First-principles data

crystal; symmetry; case; method; remark; result
WTi2ReS8; P-6m2; +0.8% biaxial strain in the (0001) plane; PBE+D3(BJ); doubtful: the average over energy may be far from the value at the Fermi level itself, and can even change the other way; "mean density of states in a window of roughly ±0.4 eV centred on E_F 0.364 states/eV per atom; spin polarization around the Fermi energy 13.57 %"
Sn2SiGeSe8; P-1; at a pressure of 4 GPa; revPBE; -; mean density of states in a window of roughly ±0.4 eV centred on E_F 0.277 states/eV per atom
W3NbS4Se4; Pm; -; AM05; doubtful; mean density of states in a window of roughly ±0.4 eV centred on E_F 0.246 states/eV per atom
Nb2WCrN4; Pmm2; -; LAK; -; "mean density of states in a window of roughly ±0.4 eV centred on E_F 0.275 states/eV per atom; spin polarization around the Fermi energy 73.85 %; maximum local spin moment 2.407 Bohr magnetons"